Computed values

crystal, symmetry, method, interband ε2 (0.5 eV), interband ε2 (0.75 eV), interband ε2 (1 eV), interband ε2 (1.25 eV), interband ε2 (1.5 eV), interband ε2 (2 eV)
tetragonal Au2BaGa6, "P4/mmm, no. 123", DFT (r2SCAN), 141, 91, 46, 34, 25, 21